r2SCAN, from the optical spectrum run on Na1 O9 W3 [P-3m1, no. 164], wavelength: 633, thickness: 10 finished: plasma energy of the free electrons = 4.09 eV
r²SCAN run on ScMoRu2 [Fm-3m] finished: phonon-limited resistivity at 300 K along the best direction in r2SCAN = 60.10 μΩ cm, ratio of the highest to the lowest resistivity by direction in r2SCAN = 1, phonon-limited resistivity at 77 K by Ziman's formula in r2SCAN = 9.82 μΩ cm, rise of the phonon-limited resistivity with temperature at 300 K in r2SCAN = 0.36 % per K, Drude lifetime of the electrons at 300 K in r2SCAN = 5.1 fs, plasma energy in r2SCAN = 4.00 eV
r2SCAN+rVV10 run on Ga2 O3 [R3m, no. 160] finished: formation energy = -2.00 eV per atom [measured: Ga2 O3 (C2/m): formation enthalpy -1080 kJ/mol, or -2.24 eV/atom (298 K)]
r²SCAN run on Li3CaC2 [P-1] finished: density = 1.46 g/cm³, energy above competing phases = 91 meV/atom, cohesive energy = 3.72 eV/atom, states at Fermi level = 0.26 per eV per atom